Within r2SCAN+rVV10, amorphous Si36Al35Hf29 oxide (remark: a learned potential made the glass) is found to have a harmonic heat capacity (100 K) of 0.166 J/(g K), a harmonic heat capacity (150 K) of 0.262 J/(g K), a harmonic heat capacity (200 K) of 0.343 J/(g K), a harmonic heat capacity (250 K) of 0.409 J/(g K), a harmonic heat capacity (300 K) of 0.461 J/(g K) and a harmonic heat capacity (400 K) of 0.535 J/(g K).